First-principles data

Within transition-state theory on optB88-vdW//r2SCAN+rVV10, tricarbonyl(trimethylenemethane)ruthenium adsorbed on a full inhibitor layer of butanethiol (bound by BuSH + OH* → C4H9S* + H2O; 3.3 per nm²) on amorphous HfO<sub>2</sub> surface with an OH density of 6.7 nm⁻² (1.19 nm² cell) (remark: not checked against measurements; one patch of a glass that a learned potential made; with estimated vibrations) is found to have an activation energy for molecular desorption from the Arrhenius equation at 250 °C of 0.72 eV, a base-10 logarithm of the rate constant for desorption of the intact molecule in s⁻¹ at 150 °C of 8.9, a base-10 logarithm of the rate constant for desorption of the intact molecule in s⁻¹ at 250 °C of 10.6 and a base-10 logarithm of the rate constant for desorption of the intact molecule in s⁻¹ at 350 °C of 11.7. Within transition-state theory on optB88-vdW//r2SCAN+rVV10, MoO2Cl2 adsorbed on a full inhibitor layer of benzenethiol (bound by PhSH + NH2* → C6H5S* + NH3; 3.4 per nm²) on a-Si<sub>3</sub>N<sub>4</sub> slab terminated by NH<sub>2</sub> (4.3 nm⁻²) and NH (4.3 nm⁻²) (1.16 nm² cell) (remark: not checked against measurements; one patch of a glass that a learned potential made; the slab has a lower form; with estimated vibrations) is found to have an activation energy for molecular desorption from the Arrhenius equation at 400 °C of 0.63 eV, a base-10 logarithm of the rate constant for desorption of the intact molecule in s⁻¹ at 250 °C of 11.5 and a base-10 logarithm of the rate constant for desorption of the intact molecule in s⁻¹ at 400 °C of 12.9.